[r²SCAN+rVV10] β-Si3N4(0001) with respective NH2 and NH surface densities of 6.0 and 6.0 nm⁻², reaction N-H* + N-Sn(NMe2)3* → (N)2Sn(NMe2)2* + HNMe2 (later ligand exchange; following N-H* + Sn(NMe2)4 → N-Sn(NMe2)3* + HNMe2; the grafted Sn is bonded to one NH of the surface), lateral cell size 1.50 nm² (remark: may be largely strain): highest occupied level of the slab (after the step, with any gaseous product gone, relative to vacuum) = -4.37 eV, lowest unoccupied level of the slab (after the step, with any gaseous product gone, relative to vacuum) = -0.78 eV, change in the cell's outward dipole (after the step, with any gaseous product gone, from the surface before the step) = -0.08 e Å
[r²SCAN+rVV10] Ge(111) with a single hydrogen atom chemisorbed on each first-layer germanium atom, etch step (*Ge)SiCl3 + HF(g) + H2O(g) → *GeH + H2O(g) + SiCl3F(g) (HF breaking the last Si-Ge back bond, with H2O as the proton's relay), 1.25 nm² slab model (remark: its k-points omit Γ, so the gap may be too wide): highest occupied level of the slab (before the step, relative to vacuum) = -4.97 eV, lowest unoccupied level of the slab (before the step, relative to vacuum) = -3.48 eV, highest occupied level of the slab (after the step, with any gaseous product gone, relative to vacuum) = -4.69 eV, lowest unoccupied level of the slab (after the step, with any gaseous product gone, relative to vacuum) = -3.20 eV